Computed values

CaSbN (P2_1/m, #11) was studied in DFT-r2SCAN, where its bulk modulus equals 58 GPa.
Zn3TaVO8 (Cmc21) was studied in PET-OMAD-S (machine-learned potential), where its bulk modulus equals 113 GPa.
Within CAM-B3LYP, Zn2CdMgSe2S2 (C2, #5) is found to have a bulk modulus of 63 GPa.
Within DFT-PBEsol, Nb6CN5 (P-31m, #162) is found to have a bulk modulus of 337 GPa.
NiRh2V (P4/mmm, #123) was studied in DFT-HSE06, where its bulk modulus equals 271 GPa.
Within DFT-PBEsol, B7P2As3Sb2 (R3m, #160) is found to have a bulk modulus of 133 GPa.
NbGe2 (niobium digermanide) (I4/mmm, #139) was studied in DFT (LDA), where its bulk modulus equals 164 GPa.
MnZnSn (P4/nmm) was studied in DFT-HSE06 (remark: not the ground state), where its bulk modulus equals 59 GPa.
RhZrTi2 (P4/mmm, #123) was studied in DFT-HSE06, where its bulk modulus equals 142 GPa.
Within MACE-MPA-0 (machine-learned potential), Ti2V2Au (I4/mmm) is found to have a bulk modulus of 116 GPa.
Within PET-MAD-S 1.6 (machine-learned potential), Ba3CaSbTe2Cl (Immm) is found to have a bulk modulus of 30 GPa.
Within DFT-PBEsol, CuTiSi2 (P4/nmm, #129) is found to have a bulk modulus of 146 GPa.